{"compound": "Rb4Y3USe8", "space_group": "R-3m", "method": "r²SCAN+rVV10", "mean Bader charge (Rb) [e]": 0.79, "mean Bader charge (Y) [e]": 1.97, "mean Bader charge (U) [e]": 1.86, "mean Bader charge (Se) [e]": -1.36}
{"compound": "V5Co", "space_group": "Cmmm", "method": "r2SCAN", "mean Bader charge (V) [e]": 0.24, "mean Bader charge (Co) [e]": -1.20}
{"compound": "Ti8C3N", "space_group": "P63mc", "method": "r2SCAN", "mean Bader charge (Ti) [e]": 1.08, "mean Bader charge (C) [e]": -2.19, "mean Bader charge (N) [e]": -2.06}
{"compound": "LiTaF6", "space_group": "R-3", "method": "r2SCAN", "mean Bader charge (Li) [e]": 0.93, "mean Bader charge (Ta) [e]": 3.31, "mean Bader charge (F) [e]": -0.71}